[r2SCAN+rVV10] adsorbed CO on the hydroxylated (-111) surface of monoclinic ZrO2, with 4.5 bridging OH groups per nm², intact molecule, surface coverage 0.75 nm^-2 (remark: not checked against measurements): energy of adsorption, negative when adsorption is favorable = -0.51 eV
[RPBE-D3//r2SCAN+rVV10] BuPO3H2 adsorbed on hydroxylated anatase TiO2(001), with 4.7 terminal OH per nm², coverage 0.78 per nm², intact (remark: not checked against measurements; the real surface's reconstruction is left out): energy of adsorption, negative when adsorption is favorable = -1.41 eV
[RPBE//rev-vdW-DF2] IrF4 on the silicon-terminated IrSi(011) surface, Miller index referred to axes b < a < c (remark: the same calculation in rev-vdW-DF2 missed its lab check; some starts fell apart, so it may be short-lived): Ead (negative = bound) = -3.20 eV, formation energy relative to Ir(s), HF(g) and H2(g) = 1.16 eV
[RPBE-D3//r2SCAN+rVV10] HCOOH on the fluorinated (001) surface of monoclinic HfO2 carrying 7.6 bridging F atoms per nm², intact molecule, surface coverage 0.95 nm^-2 (remark: not checked against measurements; one of several forms of this termination; the surface is metastable, as it has a lower form): energy of adsorption, negative when adsorption is favorable = -1.11 eV
[r2SCAN+rVV10] adsorbed CF3COOH on clean NiAl(110), intact molecule, surface coverage 1.08 nm^-2 (remark: this method missed its lab check): energy of adsorption, negative when adsorption is favorable = -1.38 eV
[RPBE-D3//r2SCAN+rVV10] SiHCl3 on β-Si3N4(0001) with surface coverages of 6.0 NH2/nm² and 6.0 NH/nm², intact molecule, surface coverage 0.67 nm^-2 (remark: not checked against measurements): energy of adsorption, negative when adsorption is favorable = -0.63 eV
[rev-vdW-DF2//r2SCAN+rVV10] CH3F on am-SiO2 with a surface OH concentration of 4.1×10¹⁴ cm⁻², intact molecule, surface coverage 0.69 nm^-2 (remark: the same calculation in r2SCAN+rVV10 missed its lab check; one small patch, and a learned potential made the glass; the surface is metastable, as it has a lower form): energy of adsorption, negative when adsorption is favorable = -0.50 eV
[ωB97M-V//r2SCAN+rVV10] H2O adsorbed on a bare amorphous InGaZnO4 slab, intact molecule, surface coverage 0.86 nm^-2 (remark: not checked against measurements; one small patch, and a learned potential made the glass; at best metastable, as a reacted form is lower in r2SCAN+rVV10): energy of adsorption, negative when adsorption is favorable = -1.38 eV
[r2SCAN+rVV10] H2S/wz-ZnO(10-10), hydroxylated (terminal OH: 3.0 nm⁻², bridging OH: 3.0 nm⁻², H2O: 3.0 nm⁻²), intact molecule, surface coverage 0.75 nm^-2 (remark: not checked against measurements; at best metastable, as a reacted form is lower in r2SCAN+rVV10): energy of adsorption, negative when adsorption is favorable = -0.40 eV
[optB88-vdW//rev-vdW-DF2] PtF6 adsorbed on Si-terminated PtSi(011) (axes b < a < c) (remark: the same calculation in rev-vdW-DF2 missed its lab check; some starts fell apart, so it may be short-lived): Ead (negative = bound) = -6.62 eV, formation energy relative to Pt(s), HF(g) and H2(g) = 1.64 eV
[HSE06-D3//r2SCAN+rVV10] pyridine adsorbed on amorphous Al2O3 with 7.2 OH per nm², intact molecule, surface coverage 0.90 nm^-2 (remark: not checked against measurements; one small patch, and a learned potential made the glass; the surface is metastable, as it has a lower form): energy of adsorption, negative when adsorption is favorable = -1.44 eV
[RPBE-D3//r2SCAN+rVV10] SiHMe3 adsorbed on 4H-SiC(0001), with one OH on each top Si atom, intact molecule, surface coverage 1.02 nm^-2 (remark: not checked against measurements; an idealized termination): energy of adsorption, negative when adsorption is favorable = -0.36 eV
[r2SCAN+rVV10//rev-vdW-DF2] Si2H6 on Si-terminated tetragonal MoSi2(112) with 16.9 preadsorbed Si atoms/nm², cell cross-section 1.24 nm^2 (remark: the same calculation in rev-vdW-DF2 missed its lab check on clean surfaces; the surface itself rearranges; the layer rearranges into a lower form than its reference; the layer has a lower arrangement that the search missed): Ead (negative = bound) = -0.46 eV, change in E_ads with respect to the pristine surface (positive = less strongly bound) = -0.08 eV
[r2SCAN+rVV10] H2S on GaN(0001) with 75% of top Ga sites capped by OH and 25% by H2O, intact molecule, surface coverage 0.95 nm^-2 (remark: not checked against measurements; the slab has an unscreened polarization field; the surface is metastable, as it has a lower form): energy of adsorption, negative when adsorption is favorable = -0.38 eV
[rev-vdW-DF2] BCl3 on the 0.25 ML hcp-O (2×2) precovered Ru(0001) surface, intact molecule, surface coverage 0.99 nm^-2 (remark: not checked against measurements; at best metastable, as a reacted form is lower in r2SCAN+rVV10): energy of adsorption, negative when adsorption is favorable = -0.88 eV
[rev-vdW-DF2] Br_ads on C54-TiSi2(111) with Si termination and a preadsorbed Si areal density of 17.6 nm⁻², cell cross-section 1.36 nm^2 (remark: this method missed its lab check on clean surfaces; the surface itself rearranges; the layer rearranges into a lower form than its reference; the layer has a lower arrangement that the search missed; the search may have missed a lower arrangement of the layer): Ead (negative = bound) = -3.41 eV, change in E_ads with respect to the pristine surface (positive = less strongly bound) = -0.54 eV
[RPBE//rev-vdW-DF2] CH3CH2CH2CH3(ads) on Mo(110) (remark: the same calculation in rev-vdW-DF2 missed its lab check): Ead (negative = bound) = 0.36 eV, ΔEf [CH4(g)/H2(g) reference] = 2.74 eV
[rev-vdW-DF2] H2 adsorbed on Si-terminated Mo3Si(110) (remark: this method missed its lab check): Ead (negative = bound) = -0.38 eV
[rev-vdW-DF2] HCN(ads) on RuAl(100) with Al termination (remark: this method missed its lab check): Ead (negative = bound) = -1.54 eV, formation energy taking CH4(g), NH3(g) and H2(g) as reference states = 1.67 eV
[rev-vdW-DF2//r2SCAN+rVV10] Br2 on Si(100)-(2×1) with each dimer atom capped by a single Cl, intact molecule, surface coverage 0.85 nm^-2 (remark: not checked against measurements): energy of adsorption, negative when adsorption is favorable = -0.18 eV
[rev-vdW-DF2//r2SCAN+rVV10] aniline adsorbed on fluorinated bixbyite In2O3(111), with 3.4 bridging F per nm², intact molecule, surface coverage 0.56 nm^-2 (remark: not checked against measurements): energy of adsorption, negative when adsorption is favorable = -1.70 eV
[HSE06-D3//r2SCAN+rVV10] SiMe3(NMe2) adsorbed on bare rutile SnO2(110), intact molecule, surface coverage 0.78 nm^-2 (remark: not checked against measurements; depends on the slab's thickness; at best metastable, as a reacted form is lower in r2SCAN+rVV10): energy of adsorption, negative when adsorption is favorable = -1.83 eV
[rev-vdW-DF2] SiCl3N(CH3)2 on MnP-type RhSi(011), Si-terminated, in the b < a < c axis setting (remark: this method missed its lab check): Ead (negative = bound) = -1.01 eV, formation energy with respect to gaseous CH4, NH3, SiH4, HCl and H2 = -2.10 eV
[r2SCAN+rVV10//rev-vdW-DF2] H2 adsorbed on Ir(111) precovered with 3.1 acac per nm², 1.61 nm² cell, acac: acetylacetonate (remark: the same calculation in rev-vdW-DF2 missed its lab check on clean surfaces; an adsorbed state may be short-lived; only a state on top of the layer, and a chemisorbed one may have been missed; it may split as it lands; the layer has a lower arrangement that the search missed; the search may have missed a lower arrangement of the layer): Ead (negative = bound) = -0.06 eV